First-principles data

We ran G0W0@r2SCAN on half-Heusler lithium zinc phosphide (start: r²SCAN) and found that its smallest vertical quasi-particle gap at the G₀W₀ level with an r²SCAN reference is 2.68 eV and its Eg,dir − Eg (G0W0 on r2SCAN) is 0.54 eV. When monoclinic Y2MoN3 (P2_1/m) is calculated with DFT-r2SCAN, the magnetization M is 0.00 μB/atom. We ran DFT-r2SCAN on Ba2AgC (Pbam) (remark: the magnetic order is undecided) and found that its largest site-resolved magnetic moment is 0.04 Bohr magnetons, its net magnetization is 0.04 T and its Fermi-level spin polarization magnitude is 19 %. We ran DFT-r2SCAN on monoclinic LaMn4C4 (Cm) and found that its average volume per atom is 11.6 Å^3/atom. We ran DFT-r2SCAN on a (210)-oriented cubic LiRh2Al surface (Fm-3m) and found that its γ_surf is 2.04 J/m^2. We ran r2SCAN+rVV10 on TaO2(NO3) (P-1) and found that its calculated density is 5.21 g cm⁻³, its decomposition energy (negative if stable) is 30 meV per atom and its atomisation energy per atom is 5.55 eV atom⁻¹. When rhombohedral Mg2AlNbO6 (R3) (gap: HSE06, wavelength: 589, thickness: 500) is calculated with r2SCAN with independent particles and HSE06's gap, where absorption reaches 1 per μm, the threshold energy hν for an absorption coefficient of 1 per micron is 5.47 eV. When rhombohedral K2Fe8O13 (R-3m) is calculated with r2SCAN+U, the magnetization M is 0.22 μB/atom. We ran diffusion Monte Carlo on cohesion (with LDA's fixed nodes, against r2SCAN+rVV10) on MgAs2O6 (P-31m) and found that its cohesive energy correction ΔE_coh from diffusion quantum Monte Carlo is -0.10 eV atom⁻¹. We ran DFT-r2SCAN on CdF2 (P42/mnm) and found that its bulk modulus K is 68 GPa. When CdF2 (fluorite, Fm-3m) is measured, the bulk modulus is 100.56 GPa (295 K, isothermal, ultrasonic pulse). When orthorhombic Be2PN3 (Cmc2_1) is calculated with DFT-HSE06, the average volume per atom is 7.8 Å^3/atom. We ran DFT-r2SCAN on trigonal LiMgSc5V2N8 (P3m1) and found that its largest site-resolved magnetic moment is 1.29 Bohr magnetons, its net magnetization is 0.00 T, its Fermi-level spin polarization magnitude is 0.00 % and its energy of the lowest non-ferromagnetic order relative to the ferromagnetic state is -103 meV per magnetic atom. When monoclinic AuV3O6 (Pm) is calculated with r2SCAN+U (remark: the magnetic order is undecided), the magnetization M is 0.20 μB/atom. We ran DFT-r2SCAN on triclinic AlMo3O6 (P-1) and found that its calculated smallest direct band-gap energy Eg,dir is 1.01 eV. We ran DFT-r2SCAN on Ba2HfNbTe6 (P1) and found that its formation energy from the elements is -1.25 eV atom⁻¹. When tetragonal ZnScInSe4 (I4/mcm) is calculated with r2SCAN+rVV10, the formation energy from the elements is -0.93 eV atom⁻¹. We ran r2SCAN+U on CuZn3Fe8O16 (C2) and found that its calculated smallest direct band-gap energy Eg,dir is 0.82 eV. When tetragonal BaMn4F12 (P4/mmm) is calculated with DFT-r2SCAN, the bulk modulus K is 88 GPa. When B (Pnnm) is calculated with DFT-r2SCAN, the calculated density is 2.57 g cm⁻³, the decomposition energy (negative if stable) is 29 meV per atom and the atomisation energy per atom is 6.16 eV atom⁻¹. Experimentally, it has a density of 2.52 g/cm³ (γ (orthorhombic)). Experimentally, B (phase not stated) has a cohesive energy of 562.7 kJ/mol (atomisation enthalpy). When tetragonal Zn2AsI (I-42d) (light: lamp, lifetime: 1, gap: HSE06, bands: semilocal, shift: -0.2) is calculated with AMSET (on r2SCAN's bands) (remark: with an input set by hand), the μe in the photovoltaic cell is 191.9 cm² V⁻¹ s⁻¹ and the μh in the photovoltaic cell is 22.0 cm² V⁻¹ s⁻¹. We ran r2SCAN+U on orthorhombic BaMgVF6 (Cccm) and found that its largest site-resolved magnetic moment is 2.22 Bohr magnetons, its net magnetization is 0.00 T and its energy of the lowest non-ferromagnetic order relative to the ferromagnetic state is -56 meV per magnetic atom. We ran DFT-r2SCAN on YIr2Pt5Al4 (I4/mmm) and found that its average volume per atom is 15.0 Å^3/atom. When trigonal MgC (P3) is calculated with r2SCAN+rVV10, the calculated density is 1.78 g cm⁻³, the decomposition energy (negative if stable) is 55 meV per atom, the atomisation energy per atom is 4.71 eV atom⁻¹ and the N(EF) is 0.23 per eV per atom. We ran DFT-r2SCAN on orthorhombic KLi3ThO4 (Pnma) and found that its average volume per atom is 13.7 Å^3/atom.